DFT (PBEsol) run on UCuBi2 (space group P4/nmm), (100) surface, 9.0 Å film (remark: not the ground state) finished: net spin moment = 0.6 μB per atom